First-principles data

According to DFT (r2SCAN), Mg2CuSn (space group P21/m) has a hyperbolic window width of 0.00 eV and an absorptive part ε2 of the interband dielectric function averaged from 800 to 2500 nm of 36.